CsRb2Au3Sb2 (R-3m) by DFT-PBEsol => mean electron effective mass 0.26 m_e
Mg4Au2In (R-3m) by DFT-PBEsol => lowest optical phonon at the zone centre (negative if imaginary) 52.98 cm⁻¹
Sn3Si5Ge8 (R3m) by PET-OMAD-S (machine-learned potential) => bulk modulus 63 GPa
Rb4HgP2 (R-3m) by hybrid DFT (HSE06) => calculated smallest direct gap 1.499 eV, hole mass (harmonic mean over directions) 1.978 m_e, shear modulus (Hill average) 7.46 GPa, Young's modulus (Hill average) 19.29 GPa, elastic constant C11 26.72 GPa, elastic constant C12 9.79 GPa
Fe3PdB2 (Fmm2) by hybrid DFT (HSE06) => net magnetic moment 1.39 μB/atom
calcium peroxide (CaO2) (C2/c), ε_biax = -3% in the (001) plane by GW (G0W0@r2SCAN) => calculated smallest direct gap 6.237 eV
MgCu2SiSeTe3 (Cm), ε_biax = +2.25% in the (001) plane, all other strains zero by HISS => lowest optical phonon at the zone centre (negative if imaginary) 58.58 cm⁻¹
Sc7InO12 (Pm) by evGW0@r2SCAN => calculated band gap 4.82 eV